1. Mg2Pd6B in P4/mmm: DFT-r2SCAN nearest neighbours (Pd–B) 2.02 Å, nearest neighbours (Pd–Pd) 2.75 Å, nearest neighbours (Mg–Pd) 2.77 Å
2. monoclinic Na₃MnNp₂Se₆ in No. 12: r²SCAN+rVV10 other spins edge below the valence band top 1.28 eV, other spins edge above the conduction band bottom 0.81 eV